Calculated properties

| Crystal | Space group | Case | Method | Result |
|---|---|---|---|---|
| AuAsO4 | C2/c | - | PBE | a-axis length 8.077 Å; lattice parameter b 6.381 Å; c lattice constant 7.822 Å; D_calc 5.583 g cm⁻³; mean distance to the closest neighbouring atom 1.783 Å; conventional unit cell angle β 97.59 ° |
| rocksalt lutetium monoselenide | - | yttrium at the lutetium position, 1 in every 16 substituted | PBE | a-axis length 5.641 Å; mean distance between the dopant and its 6 nearest neighbours 2.860 Å; relative change in volume per atom 0.491 % |
| In₃N₄Sc | P-43m | - | PBEsol | a-axis length 4.951 Å |
| O₆Pb₂ScTa | Amm2 | indium at the lead position, 1 in every 6 substituted | PBE | a-axis length 8.148 Å; lattice parameter b 5.845 Å; c lattice constant 5.966 Å; mean distance between the dopant and its 3 nearest neighbours 2.265 Å; relative change in volume per atom -0.077 % |